triclinic TaNbS6 [P-1] / r2SCAN+rVV10, averaged at 300 K / ⟨mh*⟩ 1.85 m_0
CsCl-type thallium monobromide [Pm-3m] / r2SCAN meta-GGA / formation enthalpy -0.97 eV/atom; vs measured: formation enthalpy -172.4 kJ/mol (298 K)
orthorhombic Zr2WO6F2 [Cmm2] / r2SCAN, of the electrons alone, at long wavelengths / birefringence δ 0.445 / real part of the refractive index 2.059
rhombohedral KYS2 [R-3m] / r2SCAN+rVV10 / mass per unit volume 3.13 g/cc / decomposition energy ΔEd (compound minus competing phases) -213 meV atom⁻¹ / energy of cohesion 5.06 eV/atom
rhombohedral Li2CdSe2 [R3m] / r2SCAN meta-GGA / mass per unit volume 4.14 g/cc / decomposition energy ΔEd (compound minus competing phases) 22 meV atom⁻¹ / energy of cohesion 3.00 eV/atom
Ti2OsRh [Fm-3m] / linear response in PBEsol / electron-phonon mass enhancement parameter λ 0.65
hexagonal Zr3O4F4 [P-6] / r2SCAN meta-GGA / static dielectric constant 36.5
orthorhombic palladium(IV) oxide (PdO2) [Pnnm] / r2SCAN+rVV10 / formation enthalpy -0.51 eV/atom
cubic ScCuBe4 [F-43m] / r2SCAN meta-GGA / formation enthalpy -0.02 eV/atom
tetragonal NaGaSe2 [I-42d] / r2SCAN+rVV10 / mass per unit volume 4.04 g/cc / energy of cohesion 3.39 eV/atom
NaMnCl3 [R-3] / r2SCAN+U+rVV10 / hole effective mass in the lightest direction 4.48 m_0 / vertical energy spacing from the valence band edge to the next band below 0.31 eV
orthorhombic AgSr2YS4 [Cmmm] / r2SCAN meta-GGA / net spin moment 0.00 μB per atom